Calculated properties

According to RPBE//rev-vdW-DF2, the dissociation of adsorbed HCHO into adsorbed HCO and H on CO-precovered Ir(111) (7.8 CO per nm²) (slab area 1.03 × 10⁻¹⁴ cm² per cell) (remark: the layer rearranges into a higher form than its reference, and a lower one may exist; any barrier to entering the layer is left out; the saddle is mainly another motion than the bond's breaking) has an energy of the transition state relative to the gas-phase reactant of 0.65 eV. At the r2SCAN meta-GGA level, an O atom (neighbours In at 2.06 Å (which has 5 O), In at 2.09 Å (5 O), In at 2.10 Å (6 O); 2.58 Å from the defect) at an O vacancy holding one H (charge -1; as H on metal; the missing O was bonded to 3 In; nearest metals In at 1.9 Å, In at 2.0 Å, In at 2.4 Å, In at 3.0 Å and Ga at 3.5 Å) in a-In–Ga–Zn–O with cation ratio In:Ga:Zn = 3:2:1 (remark: not checked against measurements; a learned potential made the glass; metals trap two of the electrons, and in HSE06 such forms are almost never as stable as charge +1; without the cell's charged background, about 0.2 eV higher per unit of positive charge; with the core hole its sign may differ) shows an initial-state O 1s binding-energy shift (relative to its element's mean in the defect-free film) of -0.65 eV and an initial-state O 1s binding-energy shift (relative to the same atom without the defect) of -0.43 eV. According to r2SCAN+rVV10, a 5-atom tin nucleus on the surface of monolayer MoSe2 (unreacted on the surface) (remark: this method missed its lab check) has an energy of the heaped or upright form less the flat-lying form of -0.79 eV. According to HSE06 ΔSCF on r2SCAN+rVV10 geometries, a C atom (in C5H7O2; bonded to 3 H and C; one of 2 alike) of reacted acetylacetone (enol) (split into C5H7O2 (on Al) and H (on O)) on bare non-crystalline Al2O3 (adsorbed at an areal density of 0.90/nm²) (remark: one small patch, and a learned potential made the glass; other products may be lower) has a core-level C 1s binding energy (from the vacuum level of the adsorbate-free surface, calibrated to one measured line) of 291.33 eV. According to ωB97M(2) with measured sublimation enthalpies and rev-vdW-DF2's formation energy of the solid, the reaction Co(acac)3(g) + 3/2 SiH3Cl(g) → CoSi(s) + 21/8 CH3CHCHC(CH3)O(g) + 1/2 SiHCl3(g) + 3/2 CO2(g) + 3/8 CO(g) + 2 H2(g) (acac: acetylacetonate) (remark: the same calculation in ωB97M-V missed its lab check) has a reaction enthalpy at 298 K of 0.63 eV. According to RPBE//r2SCAN+rVV10, the reaction SiMe3(NHSiMe3) → SiMe3* + NHSiMe3* (dissociative adsorption) on bare TiN(100) (1.16 nm² cell) (remark: not checked against measurements; its electronic state is in doubt) has an adsorption energy before reaction (negative if bound) of 0.81 eV, a reaction energy (from the separated reactants to the product) of 1.97 eV and a reaction energy (from the separated reactants to the product, at the best site found) of 1.31 eV. According to rev-vdW-DF2//r2SCAN+rVV10, the reaction PH2C(CH3)3(g) → PHC(CH3)3* + H* (dissociative adsorption) at the two atoms of one dimer (bare As and bare As) on clean GaAs(001)-β2(2×4) (the dimer is a top one, 2.55 nm² cell) (remark: not checked against measurements) has a reaction energy (from the separated reactants to the product) of -0.18 eV. At the HSE06 hybrid DFT level, a Fe-on-Ga substitution next to a S-on-O substitution (Fe_Ga–S_O) in beta-gallia (charge 0, spin 5/2, on the O site with 3 Ga at a mean 1.91 Å and the Ga site with 6 O at a mean 2.00 Å, about C1 symmetry, nucleus: Ga with 4 O at 1.83 to 1.86 Å, 3.35 Å from the atom with the most spin) (remark: the isotropic part lacks core polarization) shows an isotropic ⁶⁹Ga hyperfine coupling a of 5.59 MHz and an axial ⁶⁹Ga hyperfine coupling b (A∥ = a + 2b) of 0.71 MHz. At the DD-r2SCAN level, Al on Ga's site next to interstitial O in InGaZnO4 (P2/m) (with its cations ordered, net spin 0 μB at charge +2 and 1 μB at charge +1) (remark: one vibration describes it poorly; the carrier changes its orbital on the way; from an extrapolated curve; such barriers missed their lab check, and real ones can be far lower) shows a Marcus capture barrier (electron capture at charge +2) of 0.01 eV and a Marcus capture barrier (hole capture at charge +1) of 0.54 eV. According to r2SCAN on HSE06 geometries, Au at a substitutional site next to Sb at a substitutional site (Au_Si–Sb_Si) in diamond cubic elemental silicon (charge -1, spin 1/2, about Cs symmetry, nucleus: Si with 4 Si at 2.36 to 2.37 Å, 3.8 Å from the atom with the most spin, mean of 2 alike) has a net spin on the atom (in its Voronoi cell) of 0.039 electrons. According to HSE06 hybrid DFT, Mg on Hf's site next to Ta on Hf's site in HfZrO4 (Pc) (polar orthorhombic phase, Hf and Zr in alternate (001) planes, charge -2, spin 1/2, about C1 symmetry, nucleus: Mg with 6 O at 2.07 to 2.30 Å, part of the defect, 3.59 Å from the atom with the most spin) (remark: the isotropic part lacks core polarization) has a principal ²⁵Mg hyperfine value (smallest in size) of 0.10 MHz, a principal ²⁵Mg hyperfine value (middle in size) of 0.11 MHz and a principal ²⁵Mg hyperfine value (largest in size) of -0.18 MHz. At the HSE06 hybrid DFT level, Pd at an interstitial site (Pd_i) in FeSi-type ruthenium monosilicide (remark: an unsure finite-size correction; a lower state may be missing; spin-orbit coupling matters here, and is left out; less sure for a partly filled d or f shell; this method missed its lab check) shows a transition level above valence band (0/-1) of 0.38 eV and a transition level below conduction band (0/-1) of 0.36 eV.